Calculated properties

| Compound | Case | Method | Remark | Shortest pseudocubic lattice parameter [angstrom] | Intermediate axis length of the pseudocubic unit cell [angstrom] | Maximum pseudocubic lattice parameter [angstrom] |
|---|---|---|---|---|---|---|
| HfO$_2$, tetragonal, S.G. P42/nmc, cation sites 6.25% La and 6.25% Nb | epitaxially strained to the (001) plane of the polar phase at -2% biaxial strain, in its own lowest-energy orientation, single Hf$_{28}$La$_2$Nb$_2$O$_{64}$ SQS | DFT-PBEsol | not checked against measurements; the tetragonal cell is distorted, and is tetragonal only on average | 4.955 | 5.147 | 5.284 |